Simulation summary

When ordered Y₂Al₀.₅Ga₀.₅N₃ (C2/m) is calculated with B3PW91 (remark: doubtful: it includes the strain energy of another functional's geometry), the energy relative to the composition-weighted average of Y₂AlN₃ and Y₂GaN₃ in their Immm forms is -6.779 meV atom⁻¹.